DFT results

| crystal | symmetry | case | method | remark | result | measured |
|---|---|---|---|---|---|---|
| WNb2Zr3N6 | P3m1 | - | vdW-DF2 | - | calculated band gap 0.00 eV | - |
| Ni2Pt7 | P-31m | under biaxial strain of +2.4% in the (11-20) plane | SevenNet-0 (machine-learned potential) | - | volume 15.1 Å³/atom | - |
| TiTa4VC6 | P-3m1 | - | r2SCAN+D3(BJ)-ATM | - | volume 10.6 Å³/atom | - |
| PdCoGe2Si2 | R-3m | - | PBEsol | - | resistivity at 300 K 21.4 μΩ cm | - |
| Ag2SiSe3 | P21/c | -1.2% uniaxial strain along [010] | r2SCAN | - | calculated band gap 1.14 eV | - |
| Mo2Ti3 | R-3m | under biaxial strain of -1% in the (0001) plane | r2SCAN | without LO-TO splitting | highest zone-center phonon 251 cm-1 | - |
| Zn2SrCs2S4 | C2/m | - | PBEsol | - | calculated band gap 2.33 eV | - |
| AlInLi2S4 | I-42m | - | r2SCAN+D3(BJ)-ATM | - | volume 20.7 Å³/atom | - |
| BaLi2SiS4 | I-42m | - | r2SCAN | - | volume 22.0 Å³/atom | - |
| ZrHfSi | P4/nmm | with the lattice vectors of HfTiSi | r2SCAN | - | density of states within about 0.2 eV of the Fermi level 0.449 states/eV per atom | - |
| PtAl2BaSi | I4mm | - | r2SCAN | - | resistivity times mean free path, ρλ (along c) 27.45 10⁻¹⁶ Ω m² | - |
| BaZn2Sn | R-3m | - | rev-vdW-DF2 | - | formation energy -0.28 eV/atom | - |
| Hg3MgS2Te2 | R3m | biaxially strained by +2% in the (0001) plane, cell otherwise fixed | r2SCAN | - | energy relative to the unstrained cell 7.455 meV/atom; mean in-plane stress, positive in tension 1.891 GPa | - |
| HfO2 (hafnium(IV) oxide) | P42/nmc | under uniaxial strain of +1% in the [110] direction | DD-r2SCANH+SOC | - | calculated smallest direct gap 7.166 eV | unstrained HfO2 (phase not stated): smallest direct gap 5.9 eV |
| V3NbO10 | P1 | - | SevenNet-0 (machine-learned potential) | - | shear modulus (Hill average) 6.35 GPa; Young's modulus (Hill average) 16.55 GPa; highest zone-centre vibration of the computed cell 1011 cm⁻¹; energy of mixing from V2O5 and Nb2O5 in the Cc structure 4.351 meV/atom; Poisson's ratio (Hill average) 0.304; longitudinal speed of sound in a polycrystal 3.085 km/s | - |
| PdIr3 | R-3m | - | r2SCAN | - | density of states within about 0.2 eV of the Fermi level 1.038 states/eV per atom; mean Fermi velocity 5.048 10⁵ m/s | - |
| SnCsTeS2 | P1 | - | PBEsol | - | transverse speed of sound in a polycrystal 1.130 km/s; elastic Debye temperature 115.0 K | - |
| ordered AlAs0.5Sb0.5 | P-4m2 | under biaxial strain of -2.4% in the (001) plane | SCAN+rVV10 | - | volume 25.2 Å³/atom | - |
| CdRh5 | P4/mmm | under uniaxial strain of +2.4% in the [110] direction | PBEsol | without LO-TO splitting | highest zone-center phonon 236 cm-1 | - |
| SnAu2Ag3 | C2 | - | r2SCAN-L | - | density of states within about 0.4 eV of the Fermi level 0.275 states/eV per atom; energy of mixing from Au5Sn and Ag5Sn in the R32 structure -36.60 meV/atom | - |
| chalcopyrite AgInSe2 | I-42d | - | HSE03 | - | calculated band gap 0.79 eV | band gap 1.24 eV (chalcopyrite) |
| NiMn3 | Pm-3m | - | PBEsol | doubtful | bulk modulus 297 GPa | - |
| K2MgCdP2 | P-4m2 | - | PBEsol | doubtful | static dielectric constant 13.2 | - |
| Cu3Au-type Pt3Ti | - | - | PBEsol | without LO-TO splitting | highest zone-center phonon 178 cm-1 | - |
| Sc2NbSiO7 | Cm | - | HLE17 | doubtful: a missing or small moment may come from starting with too little spin, or none | calculated band gap 0.00 eV | - |
| Nb3B4 | Immm | shear strain of +1.5% between the [010] and [001] directions | r2SCAN | - | mean distance to the nearest neighbour 2.066 Å; shortest distance from B to its first shell of neighbours 1.809 Å; longest distance from B to its first shell of neighbours 1.842 Å | - |
| MoIr | Amm2 | - | vdW-DF-cx | - | calculated band gap 0.00 eV | MoIr (Pmma): band gap 0 eV (a metal, no gap) |
| RuLa2Se | P4/mmm | - | HSE06 | - | formation energy -1.07 eV/atom | - |
| BiLi2Rb4Sb | Amm2 | - | SevenNet-0+D3(BJ) (machine-learned potential) | - | volume 39.2 Å³/atom | - |
| CuAgBa2 | R3m | under biaxial strain of -3% in the (11-20) plane | MACE-MPA-0 (machine-learned potential) | - | lowest optical phonon at the zone centre (negative if imaginary) 50.79 cm⁻¹ | - |
| RuCrTa2 | Fm-3m | - | MACE-MPA-0 (machine-learned potential) | - | formation energy -0.27 eV/atom | - |
| Ga3Zn3V | R-3m | - | r2SCAN | - | volume 15.5 Å³/atom | - |